Q: What does DFT (r2SCAN) give for BiInAg₆ in Pmm2?
A: The average partial charge on silver by Bader partitioning is -0.09 e, the average partial charge on indium by Bader partitioning is 0.39 e and the average partial charge on bismuth by Bader partitioning is 0.14 e.

Q: What does r2SCAN+rVV10 give for Tb₂PrRb₃Te₆ in C2/m?
A: The average partial charge on rubidium by Bader partitioning is 0.78 e, the average partial charge on praseodymium by Bader partitioning is 1.79 e, the average partial charge on terbium by Bader partitioning is 1.80 e and the average partial charge on tellurium by Bader partitioning is -1.29 e.

Task: estimate the DFT (r2SCAN) result for Al₁₇Mg₂ in R3̄m.
Answer: average partial charge on magnesium by Bader partitioning 1.50 e and average partial charge on aluminum by Bader partitioning -0.18 e

Q: What does DFT (r2SCAN) give for Li2Pt(OH)6 in P21/c?
A: The average partial charge on lithium by Bader partitioning is 0.90 e, the average partial charge on platinum by Bader partitioning is 1.67 e, the average partial charge on oxygen by Bader partitioning is -1.18 e and the average partial charge on hydrogen by Bader partitioning is 0.60 e.

Q: What does DFT (r2SCAN) give for PdFeTi₂Sb₂ in I4̄2d?
A: The average partial charge on titanium by Bader partitioning is 1.37 e, the average partial charge on iron by Bader partitioning is -0.74 e, the average partial charge on palladium by Bader partitioning is -1.20 e and the average partial charge on antimony by Bader partitioning is -0.40 e.

Task: estimate the DFT (r2SCAN) result for Al₃Pd₂NiHf₃ in P6̄2m.
Answer: average partial charge on hafnium by Bader partitioning 1.62 e, average partial charge on nickel by Bader partitioning -3.12 e, average partial charge on palladium by Bader partitioning -2.50 e and average partial charge on aluminum by Bader partitioning 1.09 e

Q: What does r2SCAN+rVV10 give for Bi₄ZrScCa₂ in P2/m?
A: The average partial charge on calcium by Bader partitioning is 1.38 e, the average partial charge on scandium by Bader partitioning is 1.54 e, the average partial charge on zirconium by Bader partitioning is 1.55 e and the average partial charge on bismuth by Bader partitioning is -1.46 e.

Task: estimate the DFT (r2SCAN) result for Pt₂Sr₃O₆ in C2/c.
Answer: average partial charge on strontium by Bader partitioning 1.60 e, average partial charge on platinum by Bader partitioning 1.08 e and average partial charge on oxygen by Bader partitioning -1.16 e

Task: estimate the DFT (r2SCAN) result for CuPt₃Sc₂Si₄ in P4̄m2.
Answer: average partial charge on scandium by Bader partitioning 1.66 e, average partial charge on platinum by Bader partitioning -2.23 e, average partial charge on copper by Bader partitioning -0.11 e and average partial charge on silicon by Bader partitioning 0.87 e

Q: What does DFT (r2SCAN) give for Ru₂YbSi₂ in I4/mmm?
A: The average partial charge on ytterbium by Bader partitioning is 1.56 e, the average partial charge on ruthenium by Bader partitioning is -1.10 e and the average partial charge on silicon by Bader partitioning is 0.32 e.

Task: estimate the DFT (r2SCAN) result for PtCr₂VN in P4/mmm.
Answer: average partial charge on vanadium by Bader partitioning 1.36 e, average partial charge on chromium by Bader partitioning 1.07 e, average partial charge on platinum by Bader partitioning -1.76 e and average partial charge on nitrogen by Bader partitioning -1.73 e

Q: What does DFT (r2SCAN) give for ZnNi₁₂Ti₃ in P4/mmm?
A: The average partial charge on titanium by Bader partitioning is 1.45 e, the average partial charge on nickel by Bader partitioning is -0.39 e and the average partial charge on zinc by Bader partitioning is 0.31 e.

Q: What does r2SCAN+U+rVV10 give for VCoTlCl₆ in C2?
A: The average partial charge on thallium by Bader partitioning is 0.80 e, the average partial charge on cobalt by Bader partitioning is 1.28 e, the average partial charge on vanadium by Bader partitioning is 1.78 e and the average partial charge on chlorine by Bader partitioning is -0.64 e.

Q: What does r2SCAN+rVV10 give for BaCd2P2 in P-3m1?
A: The average partial charge on barium by Bader partitioning is 1.34 e, the average partial charge on cadmium by Bader partitioning is 0.55 e and the average partial charge on phosphorus by Bader partitioning is -1.22 e.

Task: estimate the DFT (r2SCAN) result for Cu₂Zr₂Si₂AsP in P4mm.
Answer: average partial charge on zirconium by Bader partitioning 1.61 e, average partial charge on copper by Bader partitioning 0.15 e, average partial charge on silicon by Bader partitioning -0.61 e, average partial charge on arsenic by Bader partitioning -1.10 e and average partial charge on phosphorus by Bader partitioning -1.19 e

Task: estimate the r2SCAN+rVV10 result for In₂FeTe₄ in I4̄2m.
Answer: average partial charge on iron by Bader partitioning 0.73 e, average partial charge on indium by Bader partitioning 0.80 e and average partial charge on tellurium by Bader partitioning -0.58 e

Q: What does DFT (r2SCAN) give for GaZn₂Mg₂Ca₅ in P4/mbm?
A: The average partial charge on calcium by Bader partitioning is 1.26 e, the average partial charge on magnesium by Bader partitioning is -0.27 e, the average partial charge on zinc by Bader partitioning is -1.81 e and the average partial charge on gallium by Bader partitioning is -2.12 e.

Task: estimate the r2SCAN+U+rVV10 result for Cr3SeI4Cl3 in P3m1.
Answer: average partial charge on chromium by Bader partitioning 1.37 e, average partial charge on selenium by Bader partitioning -0.66 e, average partial charge on iodine by Bader partitioning -0.40 e and average partial charge on chlorine by Bader partitioning -0.62 e

Q: What does r2SCAN+rVV10 give for RhSr₄ in Cmce?
A: The average partial charge on strontium by Bader partitioning is 0.70 e and the average partial charge on rhodium by Bader partitioning is -2.81 e.

Task: estimate the r2SCAN+rVV10 result for ZnBa₂SbS₅ in Cmc2₁.
Answer: average partial charge on barium by Bader partitioning 1.48 e, average partial charge on zinc by Bader partitioning 0.92 e, average partial charge on antimony by Bader partitioning 1.45 e and average partial charge on sulfur by Bader partitioning -1.06 e

Task: estimate the r2SCAN+rVV10 result for FrAtCl₄ in C2/c.
Answer: average partial charge on francium by Bader partitioning 0.89 e, average partial charge on astatine by Bader partitioning 1.34 e and average partial charge on chlorine by Bader partitioning -0.56 e

Q: What does DFT (r2SCAN) give for Ga₂Au₂Se₃S in C2?
A: The average partial charge on gold by Bader partitioning is 0.08 e, the average partial charge on gallium by Bader partitioning is 1.11 e, the average partial charge on selenium by Bader partitioning is -0.57 e and the average partial charge on sulfur by Bader partitioning is -0.69 e.

Task: estimate the r2SCAN+rVV10 result for Bi₂ZnK₂Rb₂ in R3̄m.
Answer: average partial charge on rubidium by Bader partitioning 0.72 e, average partial charge on potassium by Bader partitioning 0.75 e, average partial charge on zinc by Bader partitioning -0.15 e and average partial charge on bismuth by Bader partitioning -1.39 e

Q: What does DFT (r2SCAN) give for Pt₈Pd₂Ge in C2/m?
A: The average partial charge on palladium by Bader partitioning is 0.12 e, the average partial charge on platinum by Bader partitioning is -0.14 e and the average partial charge on germanium by Bader partitioning is 0.87 e.

Task: estimate the DFT (r2SCAN) result for GaFeMn₄ in C2/m.
Answer: average partial charge on manganese by Bader partitioning 0.19 e, average partial charge on iron by Bader partitioning -0.33 e and average partial charge on gallium by Bader partitioning -0.43 e

Q: What does DFT (r2SCAN) give for SnAlZr₄ in I422?
A: The average partial charge on zirconium by Bader partitioning is 0.74 e, the average partial charge on aluminum by Bader partitioning is -0.93 e and the average partial charge on tin by Bader partitioning is -2.03 e.

Task: estimate the r2SCAN+rVV10 result for Pt5RhSe12 in C2/m.
Answer: average partial charge on platinum by Bader partitioning 0.15 e, average partial charge on rhodium by Bader partitioning 0.33 e and average partial charge on selenium by Bader partitioning -0.09 e

Task: estimate the DFT (r2SCAN) result for ZnPd₄Y₅ in P4/mmm.
Answer: average partial charge on yttrium by Bader partitioning 1.62 e, average partial charge on palladium by Bader partitioning -1.68 e and average partial charge on zinc by Bader partitioning -1.36 e

Q: What does DFT (r2SCAN) give for Au5InGa in P4/mmm?
A: The average partial charge on gold by Bader partitioning is -0.33 e, the average partial charge on indium by Bader partitioning is 0.88 e and the average partial charge on gallium by Bader partitioning is 0.78 e.

Task: estimate the DFT (r2SCAN) result for ScZnAgCl₆ in P3̄1c.
Answer: average partial charge on silver by Bader partitioning 0.68 e, average partial charge on zinc by Bader partitioning 1.24 e, average partial charge on scandium by Bader partitioning 2.02 e and average partial charge on chlorine by Bader partitioning -0.66 e

Task: estimate the DFT (r2SCAN) result for PtPd₂Ca₃ in P4/mmm.
Answer: average partial charge on calcium by Bader partitioning 1.35 e, average partial charge on palladium by Bader partitioning -1.27 e and average partial charge on platinum by Bader partitioning -1.50 e

Q: What does DFT (r2SCAN) give for CdGeP₂ chalcopyrite?
A: The average partial charge on cadmium by Bader partitioning is 0.64 e, the average partial charge on germanium by Bader partitioning is 0.79 e and the average partial charge on phosphorus by Bader partitioning is -0.71 e.